| Formula | Space group | Case | Functional | Remark | Result |
|---|---|---|---|---|---|
| ordered In0.8Ga0.2As0.2Sb0.8 | Imm2 | (001)-plane biaxial strain: +2.4%, cell clamped out of plane | DFT (LDA) | - | energy difference ΔE with respect to the unstrained lattice 11.77 meV per atom; average in-plane stress (tensile positive) 2.377 GPa |
| Al2KF7 | Cmmm | - | DD-r²SCANH+SOC | - | calculated direct gap E_g,dir 12.93 eV |
| Ba3OTe2 | P-3m1 | - | OFR2 | - | enthalpy of formation -2.01 eV atom⁻¹ |
| PtCo2Ti | P4/mmm | (001) plane strained biaxially by -2.25% | EAM (force field) | doubtful: it relaxed to a cell whose proportions differ from the given one's by over 8% | minimum optical phonon frequency ω_min at the Γ point (imaginary modes negative) 136.9 cm^-1 |
| Cd5MgS3Se3 | P3m1 | - | GW (G0W0 from r²SCAN) | - | calculated direct gap E_g,dir 2.046 eV |
| ordered Mg0.25Cd0.5Hg0.25S | P3m1 | - | PET-MAD-S 1.6+D3(BJ) (machine-learned potential) | - | Voigt–Reuss–Hill shear modulus 14.83 GPa; Hill-averaged Young's modulus 41.14 GPa; c11 81.46 GPa; c12 53.46 GPa; c13 45.95 GPa; c33 91.08 GPa |
| ErZrTi2P2 | I4mm | - | DFT-PBEsol | - | volume 16.9 Å³ per atom |
| ordered Cs0.5Na0.5MgSb | P-3m1 | at the lattice parameters of CsNaCd2Sb2 | DFT-HSE06 | - | calculated E_g 1.65 eV |